Computed values

HSE06 (partly with r2SCAN force constants) + T-matrix and Boltzmann transport gives a P-for-N substitution (P_N) in beta-Si₃N₄ (N site (Wyckoff 6h), charge state -2, off-centre P, phonon scattering by free carriers excluded, 1×10²⁰ defects cm⁻³, averaged over directions) (remark: the same calculation in r2SCAN missed its lab check on dopants that give free carriers; this method makes the pure crystal's conductivity far too high) a LTC at room temperature with the defect modelled solely by its mass difference ΔM of 165 W/m-K. r2SCAN + T-matrix and Boltzmann transport gives a Na-for-Ga substitution (Na_Ga) in beta-Ga₂O₃ (1 × 10²⁰ charge-neutral defects per cm³ on octahedral gallium sites, mean over crystal directions) (remark: this method missed its lab check; rough, as an atom is too loosely held to be harmonic) a LTC at room temperature with the defect modelled solely by its mass difference ΔM of 18.1 W/m-K and a phonon thermal conductivity at room temperature with defect-induced force-constant changes but no mass difference of 10.5 W/m-K. PBEsol (partly with r2SCAN force constants) + T-matrix and Boltzmann transport gives the Ta interstitial (Taᵢ) in 4H-SiC (4H, q = +3, n_def = 1×10²⁰ cm⁻³, without phonon-carrier scattering, isotropic average) (remark: the same calculation in r2SCAN missed its lab check on dopants that give free carriers; the defect's scattering is probably a little low; from a small supercell, whose images affect the defect strongly) a LTC at room temperature with the defect modelled as massless and altering only the interatomic force constants of 194 W/m-K. r2SCAN + T-matrix and Boltzmann transport predicts that a P-for-Al substitution (P_Al) in zinc-blende AlSb (charge state +1, 1 unpaired electron, free-carrier scattering neglected, defect concentration 1 × 10²⁰ cm⁻³) (remark: this method missed its lab check on dopants that give free carriers; the defect's scattering is probably a little low; leaves out scattering by the defect's spin or reorientation) has a phonon thermal conductivity at room temperature with defect-induced force-constant changes but no mass difference of 25.2 W/m-K. HSE06 (partly with r2SCAN force constants) + T-matrix and Boltzmann transport predicts that a Hf-for-B substitution (Hf_B) in c-BAs (1E20 defects/cm3 of charge -1, Hf shifted off its lattice site (interstitial-like, adjacent vacancy), phonon scattering by carriers not included) (remark: the same calculation in r2SCAN missed its lab check on dopants that give free carriers; may not be converged in the phonon mesh; rough, as its electronic state depends on the k-points; rough, as a distortion around the defect is nearly unstable) has a LTC at room temperature with the defect modelled solely by its mass difference ΔM of 127 W/m-K and a phonon thermal conductivity at room temperature with defect-induced force-constant changes but no mass difference of 58.6 W/m-K. r2SCAN + T-matrix and Boltzmann transport predicts that Sn on Se's site in zinc-blende ZnSe (F-43m) (neutral, 2 unpaired electrons) (remark: this method missed its lab check; leaves out scattering by the defect's spin or reorientation; rough, as its electronic state depends on the k-points; rough, as a distortion around the defect is nearly unstable) has a κ_lat(300 K) at a defect concentration of 1×10¹⁷ cm⁻³ of 18.1 W/m-K, a lattice thermal conductivity at room temperature for a defect concentration of 1 × 10¹⁸ cm⁻³ of 17.3 W/m-K, a κ_lat(300 K) at a defect concentration of 1×10¹⁹ cm⁻³ of 14.3 W/m-K, a 300 K lattice thermal conductivity at a defect density of 1E20 cm-3 of 7.96 W/m-K and a phonon heat conductivity for 1 × 10²¹ defects per cubic centimeter at room temperature of 2.43 W/m-K. HSE06 (partly with r2SCAN force constants) + T-matrix and Boltzmann transport gives a Mo-for-In substitution (Mo_In) in bixbyite In₂O₃ (Ia3̄, #206) (C2 In site, +2 charge, spin-polarized with 1 unpaired electron(s), phonon–carrier scattering neglected) (remark: the same calculation in r2SCAN missed its lab check on dopants that give free carriers; the defect's scattering is probably a little low; leaves out scattering by the defect's spin or reorientation) a κ_lat(300 K) at a defect concentration of 1×10¹⁷ cm⁻³ of 12.8 W/m-K, a lattice thermal conductivity at room temperature for a defect concentration of 1 × 10¹⁸ cm⁻³ of 12.7 W/m-K, a κ_lat(300 K) at a defect concentration of 1×10¹⁹ cm⁻³ of 12.6 W/m-K, a 300 K lattice thermal conductivity at a defect density of 1E20 cm-3 of 11.4 W/m-K and a phonon heat conductivity for 1 × 10²¹ defects per cubic centimeter at room temperature of 7.72 W/m-K. PBEsol (partly with r2SCAN force constants) + T-matrix and Boltzmann transport gives a Si-for-N substitution (Si_N) in hexagonal GaN (charge state 0, 1 unpaired electron, isotropic average) (remark: the same calculation in r2SCAN missed its lab check; leaves out scattering by the defect's spin or reorientation; the change in the bonds probably reaches beyond the atoms calculated; rough, as it's largely extrapolated to long waves; from a small supercell, whose images affect the defect strongly) a phonon heat conductivity for 1 × 10²¹ defects per cubic centimeter at room temperature of 22.0 W/m-K. r2SCAN + T-matrix and Boltzmann transport predicts that a Ge-for-As substitution (Ge_As) in zinc-blende AlAs (F4̄3m, #216) (charge state +1, 2 unpaired electrons, free-carrier scattering neglected, defect concentration 1 × 10²⁰ cm⁻³) (remark: this method missed its lab check on dopants that give free carriers; the defect's scattering is probably a little low; leaves out scattering by the defect's spin or reorientation; rough, as its electronic state depends on the k-points; sensitive to a small gap between the defect's levels) has a lattice thermal conductivity κL at room temperature for a boundary mean free path of 20 nm of 6.59 W/m-K, a lattice thermal conductivity κL at room temperature for a boundary mean free path of 100 nm of 13.1 W/m-K and a lattice thermal conductivity κL at room temperature for a boundary mean free path of 1000 nm of 22.7 W/m-K. HSE06 (partly with r2SCAN force constants) + T-matrix and Boltzmann transport gives a Hf-for-Ga substitution (Hf_Ga) in rhombohedral GaInZnO₄ (R3m, #160) (ordered approximant, net defect charge +1 e, 1×10²⁶ defects/m³, e-ph scattering omitted) (remark: the same calculation in r2SCAN missed its lab check on dopants that give free carriers; the defect's scattering is probably a little low; the real, disordered material conducts heat much less well) a lattice thermal conductivity along the c axis at room temperature of 15.9 W/m-K. r2SCAN + T-matrix and Boltzmann transport gives a H-for-O substitution (H_O) in monoclinic ZrO₂ (O site with CN = 3, q = -1, defect conc. 1E20/cm3, excl. free-carrier scattering, direction-averaged) (remark: this method missed its lab check on dopants that give free carriers; the defect's scattering is probably a little low; the change in the bonds probably reaches beyond the atoms calculated; the host's anharmonic force constants fit less well than usual; sensitive to a small gap between the defect's levels) a phonon thermal conductivity at room temperature with defect-induced force-constant changes but no mass difference of 9.01 W/m-K. r2SCAN + T-matrix and Boltzmann transport gives Se on O's site in monoclinic HfO2 (P21/c) (threefold O site, neutral, Se relaxed off the site, averaged over directions) (remark: this method missed its lab check; the host's anharmonic force constants fit less well than usual) a κ_lat(300 K) at a defect concentration of 1×10¹⁷ cm⁻³ of 13.0 W/m-K, a lattice thermal conductivity at room temperature for a defect concentration of 1 × 10¹⁸ cm⁻³ of 13.0 W/m-K, a κ_lat(300 K) at a defect concentration of 1×10¹⁹ cm⁻³ of 12.6 W/m-K, a 300 K lattice thermal conductivity at a defect density of 1E20 cm-3 of 10.4 W/m-K and a phonon heat conductivity for 1 × 10²¹ defects per cubic centimeter at room temperature of 5.49 W/m-K. r2SCAN + T-matrix and Boltzmann transport gives the Al interstitial (Alᵢ) in zinc-blende InP (F4̄3m, #216) (charge state +2, 1 unpaired electron, free-carrier scattering neglected, defect concentration 1 × 10²⁰ cm⁻³) (remark: this method missed its lab check on dopants that give free carriers; the defect's scattering is probably a little low; leaves out scattering by the defect's spin or reorientation) a LTC at room temperature with the defect modelled as massless and altering only the interatomic force constants of 27.4 W/m-K. r2SCAN + T-matrix and Boltzmann transport predicts that a Mo-for-In substitution (Mo_In) in wurtzite InN (P6₃mc, #186) (charge state +3, free-carrier scattering neglected, defect concentration 1 × 10²⁰ cm⁻³) (remark: this method missed its lab check on dopants that give free carriers; the defect's scattering is probably a little low; the change in the bonds probably reaches beyond the atoms calculated) has a 300 K lattice thermal conductivity k⊥c of 52.4 W/m-K and a lattice thermal conductivity along the c axis at room temperature of 53.7 W/m-K. r2SCAN + T-matrix and Boltzmann transport predicts that interstitial Fe in BN (F-43m) (charge +1, 1 unpaired electron, no free-carrier scattering) (remark: this method missed its lab check on dopants that give free carriers; the defect's scattering is probably a little low; leaves out scattering by the defect's spin or reorientation; rough, as it's largely extrapolated to long waves; rough, as an atom is too loosely held to be harmonic) has a phonon heat conductivity for 1 × 10²¹ defects per cubic centimeter at room temperature of 26.1 W/m-K. r2SCAN + T-matrix and Boltzmann transport gives Ca on C's site in C (Fd-3m) (charge +2, 2 unpaired electrons, no free-carrier scattering) (remark: this method missed its lab check on dopants that give free carriers; leaves out scattering by the defect's spin or reorientation; may not be converged in the phonon mesh; rough, as its spin state depends on the k-points) a κ_lat(300 K) at a defect concentration of 1×10¹⁷ cm⁻³ of 2310 W/m-K, a lattice thermal conductivity at room temperature for a defect concentration of 1 × 10¹⁸ cm⁻³ of 2140 W/m-K, a κ_lat(300 K) at a defect concentration of 1×10¹⁹ cm⁻³ of 1440 W/m-K and a 300 K lattice thermal conductivity at a defect density of 1E20 cm-3 of 466 W/m-K. r2SCAN + T-matrix and Boltzmann transport gives Nb on Ge's site in diamond-cubic Ge (Fd-3m) (neutral, 1 unpaired electron, Nb relaxed off the site, like an interstitial beside a vacancy, 1e20 defects/cm³) (remark: this method missed its lab check; leaves out scattering by the defect's spin or reorientation; rough, as its electronic state depends on the k-points) a lattice thermal conductivity κL at room temperature for a boundary mean free path of 20 nm of 5.08 W/m-K, a lattice thermal conductivity κL at room temperature for a boundary mean free path of 100 nm of 8.17 W/m-K and a lattice thermal conductivity κL at room temperature for a boundary mean free path of 1000 nm of 13.2 W/m-K. HSE06 (partly with r2SCAN force constants) + T-matrix and Boltzmann transport predicts that Cu on Zn's site in wurtzite ZnO (P63mc) (charge +1, 2 unpaired electrons, no free-carrier scattering, averaged over directions) (remark: the same calculation in r2SCAN missed its lab check on dopants that give free carriers; the defect's scattering is probably a little low; leaves out scattering by the defect's spin or reorientation; the change in the bonds probably reaches beyond the atoms calculated; from a small supercell, whose images affect the defect strongly) has a κ_lat(300 K) at a defect concentration of 1×10¹⁷ cm⁻³ of 54.1 W/m-K, a lattice thermal conductivity at room temperature for a defect concentration of 1 × 10¹⁸ cm⁻³ of 53.8 W/m-K, a κ_lat(300 K) at a defect concentration of 1×10¹⁹ cm⁻³ of 50.8 W/m-K, a 300 K lattice thermal conductivity at a defect density of 1E20 cm-3 of 36.2 W/m-K and a phonon heat conductivity for 1 × 10²¹ defects per cubic centimeter at room temperature of 14.4 W/m-K. PBEsol (partly with r2SCAN force constants) + T-matrix and Boltzmann transport gives a Na-for-Ga substitution (Na_Ga) in zinc-blende GaSb (1E20 defects/cm3 of charge -2, Na shifted off its lattice site (interstitial-like, adjacent vacancy), phonon scattering by carriers not included) (remark: the same calculation in r2SCAN missed its lab check on dopants that give free carriers; the defect's scattering is probably a little low; from a small supercell, whose images affect the defect strongly; the host's gap nearly or wholly closes in this functional) a lattice thermal conductivity κL at room temperature for a boundary mean free path of 20 nm of 2.44 W/m-K, a lattice thermal conductivity κL at room temperature for a boundary mean free path of 100 nm of 3.83 W/m-K and a lattice thermal conductivity κL at room temperature for a boundary mean free path of 1000 nm of 6.00 W/m-K. r2SCAN + T-matrix and Boltzmann transport gives a Cr-for-Al substitution (Cr_Al) in sapphire (Al₂O₃) (charge state -1, 4 unpaired electrons, free-carrier scattering neglected, directionally averaged) (remark: this method missed its lab check on dopants that give free carriers; the defect's scattering is probably a little low; leaves out scattering by the defect's spin or reorientation) a κ_lat(300 K) at a defect concentration of 1×10¹⁷ cm⁻³ of 39.5 W/m-K, a lattice thermal conductivity at room temperature for a defect concentration of 1 × 10¹⁸ cm⁻³ of 39.3 W/m-K, a κ_lat(300 K) at a defect concentration of 1×10¹⁹ cm⁻³ of 37.8 W/m-K, a 300 K lattice thermal conductivity at a defect density of 1E20 cm-3 of 28.8 W/m-K and a phonon heat conductivity for 1 × 10²¹ defects per cubic centimeter at room temperature of 13.4 W/m-K. r2SCAN + T-matrix and Boltzmann transport predicts that a Cr-for-Ga substitution (Cr_Ga) in ZB GaAs (neutral defect with 3 unpaired electrons, concentration 1 × 10²⁰ cm⁻³) (remark: this method missed its lab check; leaves out scattering by the defect's spin or reorientation; rough, as its electronic state depends on the k-points) has a lattice thermal conductivity κL at room temperature for a boundary mean free path of 20 nm of 5.67 W/m-K, a lattice thermal conductivity κL at room temperature for a boundary mean free path of 100 nm of 10.2 W/m-K and a lattice thermal conductivity κL at room temperature for a boundary mean free path of 1000 nm of 14.0 W/m-K. PBEsol (partly with r2SCAN force constants) + T-matrix and Boltzmann transport predicts that a N-for-Te substitution (N_Te) in sphalerite ZnTe (charge state -1, free-carrier scattering neglected) (remark: the same calculation in r2SCAN missed its lab check on dopants that give free carriers; the defect's scattering is probably a little low) has a κ_lat(300 K) at a defect concentration of 1×10¹⁷ cm⁻³ of 21.6 W/m-K, a lattice thermal conductivity at room temperature for a defect concentration of 1 × 10¹⁸ cm⁻³ of 21.5 W/m-K, a κ_lat(300 K) at a defect concentration of 1×10¹⁹ cm⁻³ of 20.4 W/m-K, a 300 K lattice thermal conductivity at a defect density of 1E20 cm-3 of 14.3 W/m-K and a phonon heat conductivity for 1 × 10²¹ defects per cubic centimeter at room temperature of 5.29 W/m-K. r2SCAN + T-matrix and Boltzmann transport gives a substitutional Ir dopant (Ir_Si) in diamond cubic Si (Fd3̄m, #227) (charge state -1, free-carrier scattering neglected, defect concentration 1 × 10²⁰ cm⁻³) (remark: this method missed its lab check on dopants that give free carriers; rough, as its electronic state depends on the k-points) a LTC at room temperature with the defect modelled solely by its mass difference ΔM of 59.4 W/m-K and a phonon thermal conductivity at room temperature with defect-induced force-constant changes but no mass difference of 54.2 W/m-K. r2SCAN + T-matrix and Boltzmann transport gives a Cr-for-B substitution (Cr_B) in cubic BP (charge state -1, free-carrier scattering neglected) (remark: this method missed its lab check on dopants that give free carriers) a κ_lat(300 K) at a defect concentration of 1×10¹⁷ cm⁻³ of 469 W/m-K, a lattice thermal conductivity at room temperature for a defect concentration of 1 × 10¹⁸ cm⁻³ of 442 W/m-K, a κ_lat(300 K) at a defect concentration of 1×10¹⁹ cm⁻³ of 334 W/m-K, a 300 K lattice thermal conductivity at a defect density of 1E20 cm-3 of 169 W/m-K and a phonon heat conductivity for 1 × 10²¹ defects per cubic centimeter at room temperature of 60.9 W/m-K.